Simulation summary

At the HSE level, potassium in an interstitial position next to an aluminum-on-silicon substitution (K_i–Al_Si) in α-quartz silica (P3221, #154) (charge +1, spin 1/2, about C1 symmetry, nucleus: Si with 4 O at 1.60 to 1.63 Å, 3.47 Å from the atom with the most spin) (remark: HSE06, which gave the structure, may spread the hole too far; the isotropic part lacks core polarization) shows a principal ²⁹Si hyperfine value (smallest in size) of 12.1 MHz, a principal ²⁹Si hyperfine value (middle in size) of 13.0 MHz and a principal ²⁹Si hyperfine value (largest in size) of 13.9 MHz.
According to r2SCAN molecular dynamics, the recoil ejection of F from the surface of hydroxylated monoclinic HfO2(001), with 7.6 bridging OH per nm², then modified (OH replaced by F: 0.9 per nm²) (kick along the outward normal to the F atom, which has 2 F-Hf bonds to the surface and lies 0.60 Å below the highest atom, 1.06 nm² cell at 0 K) (remark: not checked against measurements; the fragment may still share charge with the slab where its flight was stopped) has an outward kinetic energy left to the F once it has escaped (estimated after a recoil of 9.518 eV) of 0.52 eV.